Task: estimate the rev-vdW-DF2 result for cyclic surface species [CH(CH2CH3)CH2CH2CH2CH2] on the Al termination of RuAl(100) (remark: this method missed its lab check on binding energies).
Answer: harmonic free energy of adsorption at 10 Pa and 200 °C 0.66 eV, harmonic free energy of adsorption at 10 Pa and 300 °C 0.92 eV and harmonic free energy of adsorption at 10 Pa and 400 °C 1.16 eV

Task: estimate the r²SCAN result for an O atom (neighbours Ga at 1.91 Å (which has 4 O), Ga at 1.93 Å (4 O), Zn at 2.07 Å (4 O), Zn at 2.24 Å (4 O); 2.84 Å from the defect) at an O vacancy (charge +1; the missing O was bonded to 1 Ga and 3 Zn; nearest metals Zn at 1.6 Å, Zn at 1.7 Å, Zn at 2.4 Å, Ga at 3.1 Å and Ga at 3.3 Å) in amorphous Ga-Zn-O with Ga:Zn = 1:1 (remark: a learned potential made the glass; this form is never the stable one in HSE06).
Answer: local s spin magnetization inside the PAW sphere 0.004 electrons and p-projected spin density integrated over the atomic PAW sphere 0.029 electrons

Q: What does transition-state theory on r2SCAN+rVV10 (no better than guessing on published processes) give for the initial uptake of bis(ethylcyclopentadienyl)ruthenium after the inhibitor pyrrole (100 Pa; a layer with a one-molecule gap in each cell wherever it stays) on bare Cu(111) versus methylated amorphous SiO2 (a model of SiOCH), with 2.8 Si-CH3 and 1.4 OH per nm² (precursor at 10 Pa) (remark: this method missed its lab check on sticking probabilities; first steps on ideal surfaces, not a film's selectivity; one patch of a glass that a learned potential made; the limits are for a further step that takes 1 s or no time; the slab may have a lower form; this approach missed its lab check on selectivity; uptake on Cu(111) is rough; uptake on SiOCH may be too high)?
A: The lower limit of log_10[R_uptake(Cu(111))/R_uptake(SiOCH)] at 150 °C is 9.0 and the upper limit of the common logarithm of the uptake rate on Cu(111) divided by that on SiOCH, 150 °C is 12.9.

Task: estimate the r²SCAN result for CrB-type calcium monosilicide (DFT-r2SCAN optimised structure, c_0 < a_0 < b_0).
Answer: v_F (Fermi-surface average) 4.67 ×10⁵ m/s

Task: estimate the r²SCAN result for (Sr, Zr)-codoped w-AlN with Sr on 4.17% and Zr on 4.17% of cation sites (unstressed, disorder represented by a single Al44Sr2Zr2N48 quasirandom cell).
Answer: ε_⊥^S (static, E ⊥ c) 8.55 and static dielectric constant along c at fixed strain 11.12

Task: estimate the r2SCAN-D4//ωB97X-D3(BJ) result for the reaction ScO(OH)(g) + e⁻ → Sc(OH)⁻(g) + O(g) (remark: not checked against measurements).
Answer: 0 K thermochemical limit for the reaction 6.43 eV

Q: What does r2SCAN+rVV10 give for Ti-doped t-HfO2 (P42/nmc, 6.25% Ti on cation sites) (polar-phase (111) in-plane lattice, ε_∥ = +3%, this phase in its lowest-energy epitaxial orientation, single quasirandom Hf30Ti2O64 supercell) (remark: this method missed its lab check; the tetragonal cell is distorted, and is tetragonal only on average)?
A: The orientationally averaged static dielectric constant, clamped cell is 35.7, the static permittivity normal to the film at fixed strain, with its fourfold axis at about 55° to the film's normal is 26.3, the minimum principal static dielectric constant (clamped, constant strain) is 18.5, the intermediate principal component of the static permittivity tensor (clamped) is 32.8 and the largest principal static dielectric constant at fixed strain is 55.7.

Q: What does harmonic transition-state theory on RPBE//rev-vdW-DF2 give for the reaction Al(acac)(CH3)* → Al(acac)* + CH3* on Al/Rh-terminated RhAl(110) (acac: acetylacetonate)?
A: The log₁₀ of the forward rate constant k_f (s⁻¹) at 200 °C is 12.8, the log₁₀ of the forward rate constant k_f (s⁻¹) at 300 °C is 13.1, the log₁₀ of the forward rate constant k_f (s⁻¹) at 400 °C is 13.1 and the log10 of the reverse reaction rate per site in s⁻¹ at unit coverages and 300 °C is 6.1.

Q: What does RPBE//rev-vdW-DF2 give for HCOOH* + Cl* -> HCOO* + HCl* on W (110) (remark: not checked against measurements)?
A: The reaction energy with each species adsorbed separately is 1.18 eV.

Task: estimate the transition-state theory on ωB97M-V//r2SCAN+rVV10 result for the reaction [C4H9O3P]H* + Hf(NEtMe)4 → [C4H9O3P]Hf(NEtMe)3* + HNEtMe (Hf(NEtMe)4 = tetrakis(ethylmethylamido)hafnium) at a full inhibitor layer of butylphosphonic acid (bound by BuPO3H2 + OH* → PC4H10O3* + H2O; 3.4 per nm²) on amorphous SiO2 with 4.1 OH per nm² (1.45 nm² cell, gas at 10 Pa) (remark: not checked against measurements; a chelated product may be lower; from a constrained structure, not a true saddle; one patch of a glass that a learned potential made; the slab has a lower form; the top may be a constrained point on the way into the layer; with estimated vibrations).
Answer: log10(net TOF / s⁻¹) at 150 °C, without competing reactions -0.7, log10(net TOF / s⁻¹) at 250 °C, without competing reactions -2.0 and log10(net TOF / s⁻¹) at 350 °C, without competing reactions -2.9

Task: estimate the HISS result for interstitial hydrogen near the interface between amorphous SiO2 and the underlying amorphous InGaZnO4 (on the a-SiO2 side, 0.3 Å from interface 2, bonds: 1 O at charge +1, 1 In and 1 Zn at charge -1) (remark: one site in one model; shallow levels aren't counted; its depth differs with its charge).
Answer: equilibrium charge state over the entire bandgap of amorphous InGaZnO4 1 e

Task: estimate the r²SCAN result for vacancy-assisted manganese migration in WC (tungsten monocarbide) (No. 187) (substitutional on the W site, paired with V_W) (remark: this method missed its lab check).
Answer: activation energy of diffusion at a fixed vacancy concentration 3.44 eV

Task: estimate the PBEsol (partly with r2SCAN force constants) + Boltzmann transport (3- and 4-phonon and isotope scattering) result for m-hafnium dioxide (calculated under the RTA at a temperature of 300 K) (remark: the host's anharmonic force constants fit less well than usual).
Answer: frequency up to which the spectral thermal conductivity integrates to 10% of κ_lat 0.72 THz, frequency up to which the spectral thermal conductivity integrates to 50% of κ_lat 2.3 THz and frequency up to which the spectral thermal conductivity integrates to 90% of κ_lat 6.6 THz

Q: What does ωB97M-V//ωB97X-D3(BJ) give for the gas-phase ion-pair formation e⁻ + Hguan → CH3CHNHC(N(CH3)2)NCH(CH3)2⁺ + CH3⁻ + e⁻ (parent molecule: N,N'-diisopropyl-N'',N''-dimethylguanidine) (remark: not checked against measurements)?
A: The 0 K thermochemical limit for the reaction is 8.91 eV.

Task: estimate the r2SCAN-D4/SMD//B3LYP-D4 result for Si–O bond cleavage in Si(OSiH3)(OH)2-OSiH3 (a cluster model of SiO2) by HF in aqueous solution (1 further explicit water, etchant at 1 mol/L, associative path) (remark: this method missed its lab check; in ωB97M-V/SMD it lies below a neighboring minimum, so is no barrier from that side).
Answer: free energy of the third transition state (Si-O bond breaking) with respect to the isolated reactants at 25 °C 35.4 kJ/mol

Task: estimate the transition-state theory on optB88-vdW//r2SCAN+rVV10 result for the reaction O-H* + Hf(OtBu)4 → O-Hf(OtBu)3* + tBuOH (Hf(OtBu)4 = tetrakis(tert-butoxo)hafnium) on hydroxylated m-ZrO2(-111) with 4.5 bridging OH/nm² (supercell area 1.33 nm², p_gas = 10 Pa) (remark: r2SCAN+rVV10 missed its lab check on sticking probabilities; includes a rearrangement of the surface).
Answer: log10(net TOF / s⁻¹) at 150 °C, without competing reactions 4.1, log10(net TOF / s⁻¹) at 250 °C, without competing reactions 4.0, log10(net TOF / s⁻¹) at 350 °C, without competing reactions 4.0 and log10(net TOF / s⁻¹) at 450 °C, without competing reactions 4.0

Task: estimate the HSE06-D3(BJ) on r2SCAN+rVV10 geometries result for an antiparallel PtSe2-on-HfS2 bilayer along the AbC AcB → AbC BaC sliding path (atomic planes listed from the bottom, A/B/C for anions, layers strained to share one in-plane unit cell) (remark: not checked against measurements).
Answer: change in electrostatic potential difference across the slab (vacuum above minus vacuum below) -73.3 mV and 2D ferroelectric polarization (half the magnitude of the out-of-plane dipole change per area on switching) 0.324 pC/m

Q: What does ωB97M-V/SMD//B3LYP-D4 give for the aqueous cleavage of the Si-N bond of Si(OSi(OH)3)(OH)2-NHSiH3 (a cluster model of nitride with silica on it) by HF (1 M etchant, 3 more waters treated explicitly, associative channel) (remark: this method missed its lab check; ωB97M-V's Si-N barriers are far below those from measured etch rates)?
A: The overall free-energy barrier ΔG‡ (25 °C, largest climb from the reactants or any earlier minimum) is 36.2 kJ/mol, the log10 of the per-bond transition state theory rate in s⁻¹ at 25 °C in 1 M etchant is 6.5 and the log10 of the bimolecular Eyring rate constant per bond (L mol⁻¹ s⁻¹, 25 °C, dilute limit) is 6.5.

Q: What does optB88-vdW//rev-vdW-DF2 give for the reaction Pt(acac)2(g) + SiH3N(CH3)2(g) → PtSi(s) + 2 CH3C(O)CHCCH2(g) + CH3NCH2(g) + H2(g) + 2 H2O(g) (acac: acetylacetonate) (remark: this method missed its lab check, putting depositions too far uphill)?
A: The reaction energy without zero-point or thermal corrections is 2.50 eV, the Gibbs free energy of reaction at 200 °C and 1 bar partial pressure of each gas is -0.97 eV, the Gibbs free energy of reaction at 300 °C and 1 bar partial pressure of each gas is -1.63 eV and the Gibbs free energy of reaction at 400 °C and 1 bar partial pressure of each gas is -2.29 eV.

Q: What does LDA give for polar orthorhombic (Pca21) ZrO2 with Ba on 6.25% of the cation sites and compensating vacancies on 3.12% of the O sites (biaxially strained (+2%) (111) film, one Zr30Ba2O62 special quasi-random supercell, monodomain state, direction 1 the long axis and direction 3 the polar axis, with P measured from fluorite) (remark: not checked against measurements; the polar phase is strongly distorted)?
A: The elastic modulus C44 is 73 GPa, the elastic modulus C55 is 58 GPa and the elastic modulus C66 is 53 GPa.

Task: estimate the ωB97M-V without VV10//ωB97X-D3(BJ) result for gaseous YH2(NH2) (name: amidodihydridoyttrium) (remark: not checked against measurements).
Answer: average static electronic dipole polarizability 8.84 Å³

Task: estimate the PBEsol ΔSCF on r2SCAN+rVV10 geometries result for an O atom (bonded to H and C) of intact adsorbed HCOOH on clean Cu(111) (surface coverage 1.14 nm⁻²) (remark: not checked against measurements).
Answer: oxygen 1s binding energy plus the work function of the adsorbate-free surface, relative to the 1s binding energy of oxygen bonded to hydrogen and carbon in HCOOH vapor -2.33 eV

Q: What does r2SCAN+rVV10 give for (Zn, Ti)-codoped w-AlN with Zn on 16.7% and Ti on 16.7% of cation sites ((0001) monodomain film, in-plane biaxial strain -2%, a single quasi-random Al32Zn8Ti8N48 configuration) (remark: not checked against measurements)?
A: The elastic modulus C11 is 367 GPa, the elastic modulus C12 is 166 GPa, the elastic modulus C13 is 128 GPa, the elastic modulus C33 is 354 GPa and the elastic modulus C44 is 88 GPa.

Q: What does r²SCAN give for an O atom (bonded to 3 In and 1 Ga; 3.87 Å from the defect) at interstitial H (charge -1; as H on metal; nearest metals In at 1.9 Å, In at 2.0 Å, In at 2.2 Å, Zn at 2.9 Å and Ga at 3.2 Å) in amorphous phase of In-Ga-Zn-O with 2:2:1 cation stoichiometry (remark: such values missed their lab check; a learned potential made the glass; usually not the lowest form at this charge)?
A: The ¹⁷O quadrupole coupling constant (C_Q) is -3.10 MHz and the EFG tensor asymmetry is 0.17.

Task: estimate the PBE0-D3(BJ)//ωB97X-D3(BJ) result for gaseous InOCl (name: chlorooxoindium) (remark: not checked against measurements).
Answer: vertical ionization potential 9.51 eV, adiabatic IP 9.29 eV, vertical EA 1.04 eV, AEA 2.12 eV and anion vertical detachment energy 3.12 eV

Task: estimate the B2GP-PLYP-D3(BJ)//ωB97X-D3(BJ) result for the gas-phase dissociative electron attachment e⁻ + ZnHBr → ZnH⁻ + Br (remark: not checked against measurements).
Answer: 0 K thermochemical limit for the reaction 3.31 eV

Task: estimate the GGA-PBEsol result for w-GaN:Sc with Sc at 33.3% of cation sites (ε = +2% (biaxial), (0001) film, Ga32Sc16N48 SQS supercell, collective wurtzite-to-wurtzite inversion via the layered-hexagonal geometry) (remark: the same calculation in r2SCAN+rVV10 missed its lab check; real films switch at far lower fields).
Answer: intrinsic coercive field for forward switching, from the steepest slope of the energy path 17.6 MV/cm and intrinsic E_c from the steepest slope of the path (backward) 17.5 MV/cm

Q: What does HSE06 on r2SCAN geometries give for an O atom (bonded to 2 In and 1 Ga; 3.20 Å from the defect) at interstitial H (charge -1; as a hydroxyl; nearest metals Ga at 2.5 Å, In at 2.6 Å, In at 2.7 Å, Ga at 2.8 Å and In at 3.1 Å) in amorphous In-Ga-Zn oxide (In:Ga:Zn = 4:1:1) (remark: such values missed their lab check; a learned potential made the glass; metals trap two of the electrons, and in HSE06 such forms are almost never as stable as charge +1; includes a lasting rearrangement of the glass)?
A: The ¹⁷O quadrupole coupling constant (C_Q) is 4.72 MHz.

Q: What does ωB97M-V/SMD//B3LYP-D4 with no outer waters give for the conversion of aqueous [Fe(CN)2(H2O)4]⁺ and CN⁻ into dissolved [Fe(CN)3(H2O)3] plus H2O (ligand, in any protonation state: cyanide) (remark: this method missed its lab check; the method's mean absolute error on like measurements is 8.1 log units)?
A: The log K for binding at 25 °C is 16.0 and the standard reaction free energy ΔG° at 25 °C is -91.1 kJ/mol.

Task: estimate the r2SCAN-D4//ωB97X-D3(BJ) result for the reaction SiH2FI(g) + e⁻ → SiH2I⁻(g) + F(g) (remark: not checked against measurements).
Answer: 0 K thermochemical limit for the reaction 4.23 eV

Q: What does r²SCAN give for Ag substituting for Al at the Σ5 (310)[001] symmetric tilt grain boundary in NiAl with the CsCl structure (optimal segregation site, A = 0.78 nm² per solute atom)?
A: The minimum Ag-Al distance from the solute is 2.45 Å, the minimum Ag-Ni distance from the solute is 2.60 Å, the Bader charge of the Ag solute is -0.78 e and the Voronoi atomic volume of segregated Ag is 14.0 Å³.

Q: What does ωB97X-D3(BJ) give for gaseous SiFBrI (name: bromofluoroiodosilyl radical)?
A: The zero point energy (ZPE) is 0.139 eV.